Calculated properties

At the r2SCAN+rVV10 with HSE06 band edges level, ErNiSb (110) [F-43m] contacted by Ag (111) [Fm-3m] (remark: this method failed a lab check: a barrier's change between two metals on one substrate; 4f levels left out) shows an electron injection barrier of 0.206 eV and a hole injection barrier of 0.192 eV.
According to r2SCAN+rVV10 with HSE06 band edges, R-3m PtCoO2(01-12) on Cmce BaB2Se6(001) (remark: this method failed a lab check: a barrier's change between two metals on one substrate) has an electron injection barrier of 1.97 eV and a hole injection barrier of 0.615 eV.
According to r2SCAN+rVV10 with HSE06 band edges, Li3Sb (111) [Fm-3m] contacted by Ta2C (0001) [P-3m1] (remark: this method failed a lab check: a barrier's change between two metals on one substrate) has an electron injection barrier of -0.00553 eV and a hole injection barrier of 1.03 eV.
At the r2SCAN+rVV10 with HSE06 band edges level, BeSe (110) [F-43m] contacted by Pt3Ge2 (100) [Pnma], fit 3 (remark: this method failed a lab check: a barrier's change between two metals on one substrate) shows an electron injection barrier of 1.72 eV and a hole injection barrier of 1.62 eV.